Computed values

r2SCAN+rVV10 gives Y4BiTe2Se (No. 10) a nearest-neighbour bond length d(Y–Se) of 2.89 Å, a nearest-neighbour bond length d(Y–Bi) of 3.05 Å and a nearest-neighbour bond length d(Y–Te) of 3.05 Å.
r2SCAN+rVV10 predicts that ordered SrTe0.75Se0.25 (No. 13) has a nearest-neighbour bond length d(Sr–Se) of 3.19 Å and a nearest-neighbour bond length d(Sr–Te) of 3.26 Å.
r2SCAN+U predicts that Li2Co(CO3)2 (P21/c) has a nearest-neighbour bond length d(C–O) of 1.27 Å, a nearest-neighbour bond length d(Li–O) of 1.93 Å and a nearest-neighbour bond length d(Co–O) of 2.03 Å.
r²SCAN predicts that Y4CS (No. 10) has a nearest-neighbour bond length d(Y–C) of 2.46 Å and a nearest-neighbour bond length d(Y–S) of 2.70 Å.